Calculated properties

r2SCAN+rVV10 predicts that a free-standing (110) film of 8 cation layers cut from monoclinic (P21/c) HfO2 (with 1 NH3 taken up on each face per 38 Å² cell) (remark: not checked against measurements) has a mean bond length of NH3 bound to 1 cation (at the surface) of 2.32 Å, a mean Bader charge of NH3 bound to 1 cation (at the surface) of 0.06 e, a mean bond length of O bound to 2 cations (at the surface) of 2.01 Å, a mean Bader charge of O bound to 2 cations (at the surface) of -1.28 e, a mean bond length of O bound to 3 cations (at the surface) of 2.10 Å and a mean Bader charge of O bound to 3 cations (at the surface) of -1.31 e.